First-principles data

InGaZnO₄ in a low-density amorphous state at 4.75 g/cm³, In atom (bonded to 6 O at 2.03 to 2.28 Å), pristine, quenched model 7; HSE06 on r2SCAN geometries (remark: such values missed their lab check, which had only other elements; a learned potential made the glass); C_Q(¹¹⁵In) -178 MHz
α-cristobalite SiO₂(101) with single silanols (one OH per surface Si) at 4.9 per nm², reaction O-Si(SiCl3)Cl2* + H → O-Si(SiCl3)Cl* + HCl (ligand's removal by a hydrogen atom; following O-H* + Si2Cl6 → O-Si(SiCl3)Cl2* + HCl; the grafted Si is bonded to one O of the surface; SiCl3 = trichlorosilyl), lateral cell area of 1.63 nm²; transition-state theory on r2SCAN+rVV10 (remark: not checked against measurements); base-10 logarithm of the per-site rate (s⁻¹, per free site) of barrier crossing from the gas at 1 Torr and 100 °C -1.3; base-10 logarithm of the per-site rate (s⁻¹, per free site) of barrier crossing from the gas at 1 Torr and 200 °C 0.2; base-10 logarithm of the per-site rate (s⁻¹, per free site) of barrier crossing from the gas at 1 Torr and 300 °C 1.1; base-10 logarithm of the per-site rate (s⁻¹, per free site) of barrier crossing from the gas at 1 Torr and 400 °C 1.8